First-principles data

DFT-r2SCAN run on PtPdRb4Se4 in C2/m finished: volume = 29.6 Å³ per atom
EAM (force field) run on B2 AlTi finished: volume = 17.6 Å³ per atom